1. Al16Ti16Hf15Ba (P-3m1), no spin: r2SCAN meta-GGA density 7.55 g/cm³, cohesive energy 5.05 eV/atom, states at Fermi level 0.914 per eV per atom
2. Ga2Ni2Sr (I4/mmm): r2SCAN meta-GGA density 6.30 g/cm³, energy above competing phases 49 meV/atom, cohesive energy 3.75 eV/atom, states at Fermi level 0.68 per eV per atom
3. WV7Ca12O32 (P1): PBE0 density 3.80 g/cm³, energy above competing phases 31 meV/atom
4. HfZr (P-6m2): r2SCAN meta-GGA density 9.79 g/cm³, energy above competing phases 32 meV/atom, cohesive energy 6.04 eV/atom, states at Fermi level 0.68 per eV per atom